Simulation summary

When a neutral vacant niobium site (Va_Nb) in hexagonal TaNb2N3 (P-6m2, #187) (24-atom supercell, referenced to the pure elements) is calculated with DFT-PBE, the formation enthalpy is 3.7 eV.
We ran DFT-r2SCAN on titanium substituting for vanadium (Ti_V) in rhombohedral LiVF3 (R3c, #161) (25% Ti substitution) and found that its M_tot per cell is 11 μB and its largest atomic spin magnetic moment is 2.722 μB.
We ran DFT-PBE on Na2TaNbO6 (R-3) and found that its unit-cell edge length a is 5.546 Å and its unit cell dimension c is 13.72 Å.
We ran DFT-PBEsol on a neutral silicon-on-nickel antisite (Si_Ni) in monoclinic RuNiSi2 (P21, #4) (32-atom supercell, referenced to the pure elements) (remark: doubtful: it includes the strain energy of another functional's geometry) and found that its formation enthalpy is 2.8 eV.
When orthorhombic Hg2Zn3S4Se (Imm2, #44) is calculated with DFT-PBEsol, the unit-cell edge length a is 3.932 Å, the cell parameter along the b axis is 3.953 Å, the unit cell dimension c is 28.42 Å, the density is 6.049 g/cm³, the mean NN distance is 2.384 Å and the shortest interatomic distance d_min is 2.334 Å.
We ran DFT-HSE06 on the (10-10) surface of wurtzite MgO (P63mc) (14.3 Å film) and found that its conduction band minimum below the vacuum level is 2.2 eV. Measurements on MgO (rocksalt, Fm-3m) find an electron affinity of 0.85 eV (300 K).
When orthorhombic FeNiF4 (Cmmm, #65) is calculated with DFT-PBEsol (remark: doubtful: the moment doesn't fit the electron count, so bands are partly filled on this k-mesh), the largest atomic spin magnetic moment is 3.639 μB.
When trigonal GaAl3N3P (11-20) (P3m1, #156) (t_film = 5.0 Å) is calculated with PET-OMAD-S (machine-learned potential), the E_surf is 1.3 J/m^2.
When tetragonal Zn2SiGeAs4 (I-4, #82) is calculated with DFT-r2SCAN, the cell volume per atom is 22 Å³/atom.
When tetragonal Li2BrCl (P4/mmm, #123) is calculated with DFT-r2SCAN, the cell volume per atom is 19 Å³/atom.
We ran DFT-r2SCAN on orthorhombic SnGeSSe (Pmn21, #31) and found that its computed largest gap near EF is 0.908 eV and its computed HOMO-LUMO gap is 0.908 eV.
We ran DFT-PBE on Pb substituting for Zr in Zr2CSe (R-3m) (1 in 14) and found that its substitution energy is 4.7 eV.
When the (100) surface of Au3In (Pmmn) (7.1 Å film) is calculated with DFT-PBEsol, the E_surf is 0.9 J/m^2.
We ran DFT (LDA) on the (110) surface of MnCuZn2 (P4/mmm) (3.8 Å film) and found that its work function Φ is 4.1 eV.
When a nanosheet of CdI2-type platinum dioxide (layer number N = 1) is calculated with PET-OMat-S+D3(BJ) (machine-learned potential), the cleavage energy is 0.4 J/m^2.
We ran r2SCAN+rVV10 on tin substituting for magnesium (Sn_Mg) in trigonal MgLaGa (P31m, #157) (1-in-9 replacement) (remark: doubtful: it includes the strain energy of another functional's geometry) and found that its substitution energy is -0.3 eV.